With PET-MAD-S 1.6+D3(BJ) (machine-learned potential), we obtain for a nanosheet of Bi3S3SbTe3 in Pm (number of layers: 1) an E_form of -0.30 eV atom⁻¹.
With GGA-PBE, we obtain for neutral antisite N on the Al sublattice (NAl) in Al2N3Y in P-3m1 (24-atom simulation cell, with respect to the elemental phases) a formation enthalpy of 8.91 eV.